Fm-3m NaF(100) on R-3m YOF(0001) was studied in r2SCAN+rVV10, where its work of separation W_sep equals 0.473 J/m², its shortest interatomic distance across the interface equals 2.22 Å and its interface dipole equals -1.07 eV. the cubic YP(100)/tetragonal SnF4(001) interface was studied in r2SCAN+rVV10, where its shortest interatomic distance across the interface equals 2.24 Å and its interface dipole equals -2.90 eV. Within DFT-r2SCAN, the Cd/a-SiO2 interface (remark: a learned potential made the glass) is found to have an effective workfunction Φ_eff of 3.81 eV, a workfunction of the detached gate metal of 3.89 eV and an unrelaxed work of separation of 0.148 J/m². Within HSE06 with r2SCAN's spin-orbit shift, monolayer ZrS3 stacked on monolayer Bi2Te3 is found to have a calculated band gap of ZrS3 of 2.01 eV. the cubic LiI(110)/tetragonal AgInS2(101) interface was studied in r2SCAN+rVV10, where its work of separation W_sep equals 0.592 J/m², its shortest interatomic distance across the interface equals 2.33 Å and its interface dipole equals -0.526 eV. Within r2SCAN+rVV10 with HSE06 band edges, monolayer α-In2Se3 (tetrahedral In down) in contact with Tl(0001) (remark: this method failed a lab check: a barrier's change between two contacts, against spectra) is found to have an n-type barrier height of 0.0426 eV and a p-type barrier height of 1.50 eV. the orthorhombic NaMgF3(010)/orthorhombic SrBi2Ta2O9(100) heterointerface was studied in r2SCAN+rVV10 with HSE06 band edges, where its valence band discontinuity ΔEv (positive if higher in NaMgF3) equals -2.03 eV and its conduction band discontinuity ΔEc (positive if higher in NaMgF3) equals 3.84 eV. Within r2SCAN+rVV10, the cubic LiF(100)/rhombohedral LiCoO2(0001) interface, coincidence cell 2 is found to have a work of separation W_sep of 0.714 J/m², a shortest interatomic distance across the interface of 1.80 Å and an interface dipole of 1.61 eV. Within a dielectric-dependent hybrid + spin-orbit coupling, the β-Al0.25Ga1.75O3–β-Al1.5Ga0.5O3 heterointerface, pseudomorphic on β-Al0.75Ga1.25O3(−201) is found to have a conduction band discontinuity ΔEc (positive if higher in β-Al1.5Ga0.5O3) of 1.07 eV, a calculated band gap of β-Al0.25Ga1.75O3 of 5.42 eV and a calculated band gap of β-Al1.5Ga0.5O3 of 6.86 eV. Within HSE06 + spin-orbit coupling, In0.1875Ga0.8125As0.25Sb0.75/In0.125Al0.875As0.125Sb0.875 on GaSb(001) is found to have a conduction band discontinuity ΔEc (positive if higher in In0.125Al0.875As0.125Sb0.875) of 0.801 eV, a valence band discontinuity ΔEv (positive if higher in In0.1875Ga0.8125As0.25Sb0.75) of 0.334 eV, a calculated band gap of In0.1875Ga0.8125As0.25Sb0.75 of 0.313 eV and a calculated band gap of In0.125Al0.875As0.125Sb0.875 of 1.45 eV. Within HSE06 + spin-orbit coupling, the In0.3125Ga0.6875P–ZnSe0.875Te0.125 heterointerface, pseudomorphic on Ge(110) is found to have a valence band discontinuity ΔEv (positive if higher in In0.3125Ga0.6875P) of 0.223 eV, a calculated band gap of In0.3125Ga0.6875P of 1.93 eV and a calculated band gap of ZnSe0.875Te0.125 of 2.08 eV. Ho2Pt3Al9 (Cmcm) was studied in DFT-r2SCAN (remark: 4f moments left out), where its total magnetic moment per atom equals 0.06 μB per atom. Within DFT-r2SCAN, orthorhombic Y2Cu3Ga (Fmmm) is found to have a cell volume per atom of 18.9 Å³/atom. cubic YH2(111) on cubic ZnS(111)A, coincidence cell 2 was studied in r2SCAN+rVV10 with HSE06 band edges (remark: this method failed a lab check: a barrier's change between two metals on one substrate), where its n-type barrier height equals 1.47 eV and its p-type barrier height equals 1.94 eV. an a-Al0.6La0.4O0.91N0.39/4H-SiC stack was studied in dielectric-dependent PBE0 (remark: a learned potential made the glass), where its calculated energy gap of the insulator equals 4.38 eV. the rhombohedral Al2O3(0001)/hexagonal WSe2(0001) interface was studied in r2SCAN+rVV10, where its work of separation W_sep equals 0.410 J/m², its shortest interatomic distance across the interface equals 2.90 Å and its interface dipole equals 0.489 eV. P6422 TaSi2(10-10) on I41/amd CaCrO4(100) was studied in r2SCAN+rVV10, where its shortest interatomic distance across the interface equals 1.68 Å and its interface dipole equals -1.48 eV. Within r2SCAN+rVV10 with HSE06 band edges, the monoclinic Gd3BiO3(100)/cubic PbTe(110) heterointerface (remark: 4f levels left out) is found to have a valence band discontinuity ΔEv (positive if higher in Gd3BiO3) of 1.41 eV and a conduction band discontinuity ΔEc (positive if higher in Gd3BiO3) of 1.65 eV. Within r2SCAN+rVV10 with HSE06 band edges, the monoclinic Ca3WO6(010)/orthorhombic Sc2Se3(001) heterointerface is found to have a valence band discontinuity ΔEv (positive if higher in Ca3WO6) of -2.12 eV and a conduction band discontinuity ΔEc (positive if higher in Ca3WO6) of 1.25 eV. the Si0.53125Ge0.46875–Si0.6875Ge0.3125 heterointerface, pseudomorphic on Si0.75Ge0.25(001) was studied in HSE06 + spin-orbit coupling, where its conduction band discontinuity ΔEc (positive if higher in Si0.6875Ge0.3125) equals -0.0699 eV, its valence band discontinuity ΔEv (positive if higher in Si0.53125Ge0.46875) equals 0.159 eV, its calculated band gap of Si0.53125Ge0.46875 equals 0.920 eV and its calculated band gap of Si0.6875Ge0.3125 equals 1.01 eV. the MoTa/a-HfO2 interface was studied in DFT-r2SCAN (remark: a learned potential made the glass; this method failed a lab check: effective work function on HfO₂), where its effective workfunction Φ_eff equals 3.78 eV. Within DFT-r2SCAN, orthorhombic Y3Ga8 (Immm) is found to have a calculated energy gap of 0.00 eV. the rhombohedral Al6Ge5(10-11)/orthorhombic Bi2SiO5(100) heterointerface was studied in r2SCAN+rVV10 with HSE06 band edges, where its valence band discontinuity ΔEv (positive if higher in Al6Ge5) equals 2.49 eV and its conduction band discontinuity ΔEc (positive if higher in Al6Ge5) equals -0.436 eV. Within r2SCAN+rVV10, the tetragonal AgAlTe2(101)/cubic CdTe(110) interface is found to have a work of separation W_sep of 0.247 J/m², a shortest interatomic distance across the interface of 2.72 Å and an interface dipole of 0.0298 eV.